Simulation summary

Formula, Space group, System, Method, Remark, EA [eV]
Cu2GeSSe2, Cmc21, "(100) surface, 5.8 Å film", PBEsol, -, 4.45
trigonal BeHSbSr (11-20) surface, "P3m1, No. 156", film thickness 12.6 Å, LDA, -, 3.40
orthorhombic GaIn3N5Sc (100) surface, "Imm2, No. 44", film thickness 5.2 Å, HSE06, "doubtful: the cells may differ in a second way, such as a distortion that only some of them made, so their differences needn't come from the stated change", 4.18
orthorhombic germanium diarsenide, "Pbam, No. 55", "sheet, 2-layer slab", LDA, -, 4.26